crystal, symmetry, system, method, result
Heusler Pd2ZrIn, -, -, r²SCAN, volume 17.8 Å³ per atom
Nb3P2, No. 62, -, r²SCAN+rVV10, density 7.15 g/cm³; energy above competing phases 34 meV/atom; cohesive energy 6.48 eV/atom; states at Fermi level 0.51 per eV per atom
LuYGa6, No. 194, -, r²SCAN, magnetic moment 0.00 μB per atom
Zn3TeS2, No. 9, -, r²SCAN, bulk modulus 66 GPa
Ag2MgSiSe4, No. 7, -, "Meep, on r²SCAN+rVV10 with the gap of HSE06", wire-grid extinction ratio at 193 nm 35.8 dB; wire-grid transmittance at 193 nm 25 %
ZrAg2, No. 139, -, r²SCAN, largest atomic moment 0.37 μB; magnetisation 0.00 T; size of the spin polarisation at Fermi level 0.00 %; lead of parallel spins over the best other order -7 meV per magnetic atom
ZnBe3Se4, No. 160, -, HSE, computed least direct gap 3.88 eV; computed band gap with spin-orbit coupling 2.92 eV; density 4.57 g/cm³; energy above competing phases 39 meV/atom
Cu3Au13, No. 38, -, "r²SCAN, with independent particles", film's extinction coefficient k at 193 nm 1.32; film's refractive index n at 193 nm 1.58
CuCr2O4, No. 141, gap: HSE06, "r²SCAN+U with the gap of HSE06, with independent particles", thickness for an optical density of 3 at 193 nm 194 nm; film's refractive index n at 193 nm 2.47; film's extinction coefficient k at 193 nm 0.53
Ba3Si2As4, No. 15, -, r²SCAN+rVV10, density 4.69 g/cm³; energy above competing phases -6 meV/atom; cohesive energy 4.17 eV/atom
ScAlCO, No. 186, -, HSE, computed least direct gap 3.45 eV
Mg2Sn2AsP3, No. 5, -, r²SCAN+rVV10, lattice thermal conductivity along a at 300 K by the Boltzmann equation in r2SCAN 15.72 W/(m K); lattice thermal conductivity along b at 300 K by the Boltzmann equation in r2SCAN 12.76 W/(m K); lattice thermal conductivity along c at 300 K by the Boltzmann equation in r2SCAN 13.90 W/(m K); free path beyond which half of the heat is carried at 300 K by the Boltzmann equation in r2SCAN 214.9 nm; mean lattice thermal conductivity with one isotope of each element at 300 K by the Boltzmann equation in r2SCAN 14.78 W/(m K); share of the heat-carrying phonons' scattering that is by four-phonon collisions at 300 K by the Boltzmann equation in r2SCAN 8.0 %